RbLiSnF6 (space group P312), (11-20) facet, 8.1 Å film by HSE12 → calculated band gap 5.07 eV
Ir3PtAl4 (space group Pmmm) by MS-PBEl → calculated band gap 0.00 eV
La3Co2Si2N3 (space group I4/mmm), (100) facet, 5.7 Å film by HSE → calculated band gap 0.00 eV
AlB2P2As (space group I-4m2), (100) facet, 6.9 Å film by HSE → calculated band gap 0.16 eV
TiS (space group P6_3/mmc), (11-20) facet, 4.8 Å film by HSE → calculated band gap 0.00 eV
MnFe2Pt8 (space group C2/m), (001) facet, 11.8 Å film by DFT-LDA → calculated band gap 0.00 eV
CaNi2Ga (space group P6_3/mmc), (10-10) facet, 10.6 Å film by r2SCAN+rVV10 → calculated band gap 0.00 eV
cotunnite-type MnF2 (space group Pnma), (001) surface, 10.3 Å film by HSEsol (remark: not the ground state; doubtful: the cells may differ in a second way, such as a distortion that only some of them made, so their differences needn't come from the stated change) → calculated band gap 4.18 eV; vs measured: bulk MnF2 (phase not stated): band gap 9.9 eV (polymorph uncertain)
Ba2CoN2, (001) film, about 13 Å thick (on the ordered crystal's own axes), with P for the outermost N by HSE (remark: doubtful) → calculated band gap 0.30 eV
HfZrTaS6 (space group P312), free-standing 2D crystal, 1 layer by HSE12s → calculated band gap 0.00 eV
FePt3Ni4 (space group Immm), (010) facet, 5.6 Å film by HSE → calculated band gap 0.00 eV
VMo11 (space group Immm) by GGA-PBEsol → calculated band gap 0.00 eV